Computed values

r²SCAN predicts that V2WO8 (space group P1, no. 1) (P1 order with 75% unlike pairs) has a density of 4.910 g/cm³, a mean distance to the nearest neighbour of 1.723 Å, a lattice constant a of 5.370 Å, a lattice constant b of 5.390 Å and a lattice constant c of 9.871 Å.
SevenNet-l3i5 (machine-learned potential) predicts that Zn3Hg2Se5 (space group R3m) (remark: without LO-TO splitting) has a highest zone-center phonon frequency of 202 cm-1.